With r2SCAN+rVV10, we obtain for orthorhombic perovskite SrRuO3(010) grown on ZrSi2-type HfGe2(010) a work of separation of 5.24 J/m², a shortest distance across of 1.99 Å and a contact potential of 0.776 eV.
Calculations on PbZr0.75Ge0.25O3/La0.5Y0.5LuO3 on SrZr0.25Sn0.75O3(001) with a dielectric-dependent hybrid+SOC (remark: this method failed a lab check: barrier for electrons) yield an electron barrier from the first layer into the second of 3.21 eV.
With r2SCAN+rVV10, we obtain for cubic MgPd(110) grown on monoclinic SrSiO3(100), fit 3 (remark: this method failed a lab check: work of separation) a work of separation of 0.729 J/m².
Calculations on the Sc2O3(110)–Ba(110) interface with r2SCAN+rVV10 yield a spacing of 2.25 Å.
With HSE06+SOC, we obtain for the AlSb0.8125As0.1875–AlSb heterointerface grown on GaSb(001) an electron barrier from the first layer into the second of 0.113 eV, a hole barrier from the first layer into the second of -0.0978 eV, a calculated first layer's gap of 1.44 eV and a calculated second layer's gap of 1.46 eV.
With r2SCAN+rVV10, we obtain for the HfC(001)–Tl(0001) interface a work of separation of 1.09 J/m², a work of adhesion (at most twice the metal's surface energy) of 0.938 J/m², a contact angle of 0 degrees and a spacing of 2.77 Å.
Calculations on β-Sn (space group I41/amd) with r2SCAN meta-GGA yield a bulk modulus of 54 GPa. In experiments on Sn (I41/amd), the bulk modulus is 55.081 GPa (β, isothermal).
With r2SCAN+rVV10 with HSE06 band edges, we obtain for the fcc Cu(110)/tetragonal CdSnAs2(110) contact (remark: this method failed a lab check: a barrier's change between two metals on one substrate) an electron barrier of -0.373 eV and a hole barrier of 0.564 eV.